With r2SCAN, we obtain for ZnGaSc₆ [Amm2] a volume of 21.1 A^3/atom.

With PBEsol, we obtain for a neutral Hf-on-In antisite (site 3 of 3) in ScHf4In5 [P4/mmm] (40-atom cell) a DOS within ~0.4 eV of EF of 0.730 states/eV per atom.

Calculations on a neutral missing O atom (VO) (3-fold site) in MgSr₂PoO₆ [C2/m] (30 atoms per supercell) with PBEsol yield a theoretical largest energy gap near the Fermi level of 1.201 eV and a theoretical highest occupied to lowest unoccupied eigenvalue gap of 0.811 eV.

Calculations on the (100) surface of Al₃Cu₇ [C2/m] (19.2 Å thick) with LDA (remark: doubtful: it includes the strain energy of another functional's geometry) yield a specific surface energy of 1.88 J m⁻².